{"compound": "TiMoSi", "space_group": "P-62m", "system": "(10-10) surface, 5.9 Å film", "method": "r2SCAN", "mean distance to the nearest neighbour [Å]": 2.500, "distance between the film's outermost nuclei [Å]": 4.217, "shortest distance between two atoms [Å]": 2.433}
{"compound": "ScFeSi (scandium iron silicide)", "space_group": "I4/mmm", "system": "(100)-oriented surface, 7.7 Å film", "method": "PBEsol", "mean distance to the nearest neighbour [Å]": 2.390, "distance between the film's outermost nuclei [Å]": 5.871, "shortest distance between two atoms [Å]": 2.272}
{"compound": "intermetallic Sc4FeGa3", "space_group": "P4/mmm", "system": "(110)-oriented surface, 11.3 Å film", "method": "r2SCAN", "mean distance to the nearest neighbour [Å]": 2.784, "distance between the film's outermost nuclei [Å]": 9.309, "shortest distance between two atoms [Å]": 2.508}
{"compound": "intermetallic HfPd4Al3", "space_group": "R-3m", "system": "(11-20)-oriented surface, 6.6 Å film", "method": "r2SCAN", "mean distance to the nearest neighbour [Å]": 2.628, "distance between the film's outermost nuclei [Å]": 4.633, "shortest distance between two atoms [Å]": 2.545}
{"compound": "intermetallic Sc4PdNi3", "space_group": "R-3m", "system": "(10-10)-oriented surface, 3.9 Å film", "method": "r2SCAN", "mean distance to the nearest neighbour [Å]": 2.477, "distance between the film's outermost nuclei [Å]": 3.042, "shortest distance between two atoms [Å]": 2.256}
{"compound": "intermetallic Cu4Al", "space_group": "I4/m", "system": "(101)-oriented surface, 9.2 Å film", "method": "r2SCAN", "mean distance to the nearest neighbour [Å]": 2.473, "distance between the film's outermost nuclei [Å]": 8.204, "shortest distance between two atoms [Å]": 2.428}
{"compound": "intermetallic YScIrZn", "system": "(110)-cut slab, about 10 Å thick, with Lu for the outermost Sc", "method": "PBEsol", "mean distance to the nearest neighbour [Å]": 2.752, "height between the outermost atoms [Å]": 7.675, "distance from a replaced site to the nearest atom of the rest of the film [Å]": 2.817}
{"compound": "Ti6CSb2", "space_group": "Fm-3m", "system": "(101) surface, 14.3 Å film", "method": "PBEsol", "mean distance to the nearest neighbour [Å]": 2.266, "distance between the film's outermost nuclei [Å]": 12.34, "shortest distance between two atoms [Å]": 2.030}
{"compound": "ordered Cs0.2Rb0.8I", "space_group": "Immm", "system": "(001)-oriented surface, 13.0 Å film", "method": "HSE06", "mean distance to the nearest neighbour [Å]": 3.647, "distance between the film's outermost nuclei [Å]": 10.54, "shortest distance between two atoms [Å]": 3.582}
{"compound": "intermetallic Mg2Ir3Zn3", "space_group": "Amm2", "system": "(010)-oriented surface, 5.9 Å film", "method": "r2SCAN", "mean distance to the nearest neighbour [Å]": 2.562, "distance between the film's outermost nuclei [Å]": 4.230, "shortest distance between two atoms [Å]": 2.517}
{"compound": "intermetallic LaAuSn", "space_group": "P6_3mc", "system": "(11-20)-oriented surface, 4.8 Å film", "method": "PBEsol", "mean distance to the nearest neighbour [Å]": 2.844, "distance between the film's outermost nuclei [Å]": 2.797, "shortest distance between two atoms [Å]": 2.843}
{"compound": "CaPuO4 (calcium plutonium oxide)", "space_group": "R-3m", "system": "(11-20)-oriented surface, 3.8 Å film", "method": "PBEsol", "mean distance to the nearest neighbour [Å]": 2.038, "distance between the film's outermost nuclei [Å]": 2.382, "shortest distance between two atoms [Å]": 1.909}